Computed values

Compound	Symmetry	Case	Method	Work function [eV]
cubic Zn₂HfSc(110)	Fm3̄m, no. 225	d_slab = 6.9 Å	HISS	4.27
Hf4C3	R-3m	(10-11) surface, 14.1 Å film	PBEsol	4.36
tetragonal NbYAsO(100)	P4/nmm, no. 129	d_slab = 3.9 Å	HSE06	4.35
tetragonal Cu₂RhMg₃(110)	P4/mmm, no. 123	d_slab = 11.1 Å	r2SCAN+SOC	4.13
tetragonal Sn₆InRh₄(001)	I4̄2m, no. 121	d_slab = 9.7 Å	PBEsol	4.63
orthorhombic Rh₂SrB₂(010)	Fddd, no. 70	d_slab = 7.0 Å	r2SCAN+D3(BJ)-ATM	3.77
rhombohedral ZnCo₃(101̄0)	R3̄m, no. 166	d_slab = 5.8 Å	PBEsol	4.59
V4ZnAlC2	P-6m2	(11-20) surface, 7.2 Å film	HSE06	3.64